DFT results

formula & space group & case & method & remark & result & expt. \\
\hline
orthorhombic calcium fluoride & - & rhodium substituting for calcium (RhCa), 1 in 8 & HISS & - & calculated widest band gap in the vicinity of the Fermi level 5.279 eV; calculated HOMO-LUMO gap 5.279 eV; total magnetic moment per cell 3 μB; maximum atom-resolved spin moment 2.468 μB & undoped CaF2 (Fm-3m): band gap 12.0 eV (298 K) \\
monoclinic Ge2Sb4SeTe7 & Pm, No. 6 & neutral missing tellurium atom (VTe) (site 6 of 7), 28-atom cell, from the pure elements & PET-OMAD-S (machine-learned potential) & doubtful: it includes the strain energy of another functional's geometry & formation enthalpy 1.7 eV & - \\
tetragonal H4PdRb2(100) surface & P42/mnm, No. 136 & 8.7 Å film & BEEF-vdW & - & E_vac − E_VBM 4.6 eV & - \\
WC-type ruthenium monoboride & - & cadmium substituting for ruthenium (CdRu), 1 in 18 & r²SCAN & - & DOS within ~0.4 eV of EF 0.345 states/eV per atom & - \\
orthorhombic silicon carbide(010) surface & Amm2, No. 38 & 12.6 Å film & MACE-MPA-0 (machine-learned potential) & - & surface energy per unit area 1.9 J m⁻² & SiC (phase not stated): mean surface energy 2.8 J/m² (ceramic) \\
Rb2LiCdF6 & Fm-3m & Na substituting for Li, 1 in 4 & HSE & - & DOS within ~0.4 eV of EF 0.436 states/eV per atom & - \\
monoclinic Al2NbO8Ta & Cm, No. 8 & neutral interstitial helium atom (He_i), 36-atom cell & DD-RSH-CAM & - & calculated widest band gap in the vicinity of the Fermi level 7.001 eV; calculated HOMO-LUMO gap 7.001 eV & - \\
orthorhombic BaO6Ru2(100) surface & Pbam, No. 55 & 6.0 Å film & r²SCAN & - & surface energy per unit area 0.9 J m⁻² & - \\